According to rVV10, a nanosheet of CaPS3 (No. 148) (thickness 1 layer) has an electron effective mass of 0.67 m0.
In experiments on bulk Cu3Pd (Fm-3m), the band gap is 0 eV (a metal, no gap). At the HISS+SOC level, Cu3Pd(100) (No. 139) (9.2 Å thin film) shows a calculated bandgap of 0.0 eV.
According to SG4, a Pt-on-Ni substitution (Pt_Ni) in Ni3W (No. 223) (8.33% Pt-doped) has an electronic density of states near the Fermi level (within about 0.4 eV) of 0.401 states/eV per atom.
At the GGA-PBEsol level, KNaCu2S2 (Imm2) shows an average volume per atom of 20 Å³ per atom.
At the HSE level, an In-on-Ge substitution (In_Ge) (5-fold site) in Ir2ThGe2 (No. 67) (1 of 12 replaced) shows an energy of substitution of 1.6 eV.
According to HSE, a neutral Si vacancy in YTiSi2O7 (C2) (33-atom cell) has a calculated largest gap near E_F of 3.037 eV, a calculated HOMO-LUMO gap of 2.221 eV, a net spin magnetic moment per cell of 1 μB and a max. atomic spin moment m_s of 0.698 μB.
At the HSE level, Zn6HgMgS4Te4 (No. 6) shows a calculated bandgap of 0.7 eV.
According to vdW-DF-cx, a neutral F vacancy (V_F) (next to 1 Cr) in GaCrAg2F8 (No. 65) (24-atom supercell) has a net spin magnetic moment per cell of 7 μB and a max. atomic spin moment m_s of 3.562 μB.
According to WC, a Cl-on-Se substitution (Cl_Se) (next to 4 Hg) in ZnHg2Se3 (No. 156) (1 of 12 replaced) (remark: doubtful: it includes the strain energy of another functional's geometry) has an energy of substitution of 0.1 eV.
According to HSE, a (11-20) thin film of In2AgNi2 (film thickness ~9 Å) has a calculated bandgap of 0.0 eV.
According to GGA-PBEsol, GaBa5(110) (No. 123) (11.7 Å thin film) has a surface energy γ of 0.4 J m⁻².
According to r²SCAN, a sheet of Zr3Se4Te2 has a valence band maximum below the vacuum level of 5.3 eV.